Q: What does BEEF-vdW give for a neutral N-on-Ga antisite in Sc3GaN (Pm-3m) (35-atom cell, from the pure elements) (remark: doubtful: it includes the strain energy of another functional's geometry)?
A: The formation energy is 2.02 eV.

Q: What does r²SCAN+D3(BJ)-ATM give for a neutral Cd vacancy (next to 4 Se) in Mg2Cd2Se3Te (R3m) (32-atom cell, from the pure elements) (remark: doubtful: it includes the strain energy of another functional's geometry)?
A: The formation energy is 3.78 eV.

Task: estimate the PBEsol result for a neutral barium-site vacancy (site 1 of 2) in barium hydride nitride (No. 160) (28-atom cell, μ_i = μ_i(pure element)).
Answer: formation energy 3.98 eV

Q: What does SevenNet-0 (machine-learned potential) give for a neutral fluorine-site vacancy in Al1 Ba1 F1 Ge1 (No. 129) (32-atom cell, μ_i = μ_i(pure element))?
A: The formation energy is 5.27 eV.